Simulation summary

LiCa2C3H (110) (P4/mbm), terminated by half a layer of Li2H2, with Ca beneath; r2SCAN meta-GGA; surface formation energy 1.23 J m⁻²
C10H10O5Pb (P-1); r²SCAN+rVV10; energy above the convex hull 117 meV per atom; cohesive energy of the solid 5.03 eV atom⁻¹; density 2.78 g cm⁻³; E_form (SOC) -0.489 eV atom⁻¹